Relaxed structures from a DFT study of the reaction H2O2* → 2 OH* on Mo(110) precovered with 4.5 N(CH3)2 per nm²

They can include metastable forms and reference structures, such as a clean host or a free molecule. Learned potentials proposed many of the starting structures, and made any amorphous part.

A slab (C10H30Mo64N5), relaxed in rev-vdW-DF2 with the first 32 atoms held:
109
Lattice="10.9074 0 0 -3.6358 10.2836 0 0 0 25" pbc="T T F"
Mo 0 0 6
Mo 2.727 0 6
Mo 5.454 0 6
Mo 8.181 0 6
Mo -0.909 2.571 6
Mo 1.818 2.571 6
Mo 4.545 2.571 6
Mo 7.272 2.571 6
Mo -1.818 5.142 6
Mo 0.909 5.142 6
Mo 3.636 5.142 6
Mo 6.363 5.142 6
Mo -2.727 7.713 6
Mo 0 7.713 6
Mo 2.727 7.713 6
Mo 5.454 7.713 6
Mo 0.909 1.285 8.226
Mo 3.636 1.285 8.226
Mo 6.363 1.285 8.226
Mo 9.089 1.285 8.226
Mo 0 3.856 8.226
Mo 2.727 3.856 8.226
Mo 5.454 3.856 8.226
Mo 8.181 3.856 8.226
Mo -0.909 6.427 8.226
Mo 1.818 6.427 8.226
Mo 4.545 6.427 8.226
Mo 7.272 6.427 8.226
Mo -1.818 8.998 8.226
Mo 0.909 8.998 8.226
Mo 3.636 8.998 8.226
Mo 6.363 8.998 8.226
Mo 2.704 0.007 10.438
Mo 5.431 0.009 10.444
Mo 1.838 2.566 10.433
Mo 9.082 5.138 10.433
Mo 8.146 0.038 10.506
Mo 10.888 0.023 10.47
Mo -0.892 2.545 10.487
Mo 4.574 2.539 10.47
Mo 7.302 2.537 10.492
Mo 0.878 5.165 10.465
Mo 3.627 5.162 10.462
Mo 6.344 5.16 10.467
Mo -2.706 7.681 10.465
Mo 0.009 7.687 10.453
Mo 2.745 7.698 10.477
Mo 5.467 7.715 10.454
Mo 2.727 3.832 12.525
Mo -0.005 3.896 12.536
Mo 5.444 3.885 12.541
Mo 8.178 3.852 12.542
Mo -1.826 8.99 12.526
Mo 0.919 9.011 12.519
Mo 7.232 6.436 12.584
Mo 3.649 9.04 12.553
Mo 6.333 8.985 12.556
Mo 0.939 1.218 12.665
Mo 3.62 1.334 12.665
Mo 4.527 6.364 12.737
Mo 1.834 6.498 12.676
Mo -0.876 6.403 12.84
Mo 6.368 1.27 12.924
Mo 9.154 1.322 12.936
N 4.746 1.129 14.504
N -0.113 1.249 14.547
N 3.116 6.372 14.462
N 7.754 1.643 14.591
H 7.558 3.821 14.591
H 2.874 4.252 14.731
H 0.94 9.25 14.68
H 0.198 3.342 14.842
N -1.208 6.641 14.817
H 3.171 8.466 14.823
H -1.432 8.743 14.793
H 7.049 9.422 14.894
H 4.853 3.185 15.034
C 7.73 2.944 15.267
H -1.089 4.618 15.314
C 2.982 5.189 15.316
H 4.47 9.954 15.292
C 0.854 10.192 15.271
C 0.06 0.075 15.412
C 0.231 2.389 15.4
C 3.165 7.514 15.382
C 4.556 2.22 15.471
C -1.485 7.882 15.489
C 7.842 0.66 15.682
H -0.163 10.222 15.698
H -2.52 10.271 15.725
H 1.266 2.286 15.784
H 3.494 2.292 15.78
H 8.657 3.104 15.833
C -1.209 5.582 15.806
H -2.497 7.869 15.942
H 6.893 3.018 15.983
H 3.869 5.054 15.968
H 2.081 5.271 15.957
H 2.272 7.534 16.041
H 4.071 7.475 16.019
H 1.566 10.064 16.11
H 6.89 0.598 16.234
H 10.363 0.151 16.334
H -0.439 2.474 16.28
H -0.753 8.077 16.302
H 8.61 0.966 16.412
H 5.149 2.041 16.39
H 8.749 5.574 16.383
H -0.38 5.72 16.532
